{"compound": "cubic CsO4Cl", "system": "+2.4% (111) biaxial strain", "method": "SevenNet-l3i5 (machine-learned potential)", "elastic strain energy [meV/atom]": 1.110, "half-trace of the in-plane stress tensor (compression negative) [GPa]": 0.331}
{"compound": "Cu6AlGe", "space_group": "Pmm2, #25", "system": "-2% (100) biaxial strain", "method": "SevenNet-l3i5 (machine-learned potential)", "elastic strain energy [meV/atom]": 5.443, "half-trace of the in-plane stress tensor (compression negative) [GPa]": -3.633}
{"compound": "Hg2STe", "space_group": "P-4m2, #115", "system": "+1.5% strain along the [001] axis, no transverse cell relaxation", "method": "DFT-LDA", "elastic strain energy [meV/atom]": 1.533, "applied uniaxial stress (σ > 0 for tension) [GPa]": 1.089}
{"compound": "AgInBi2", "space_group": "Immm", "system": "+1% biaxial strain in the (001) plane", "method": "PET-OMAD-S (machine-learned potential)", "elastic strain energy [meV/atom]": 0.867, "half-trace of the in-plane stress tensor (compression negative) [GPa]": 0.481}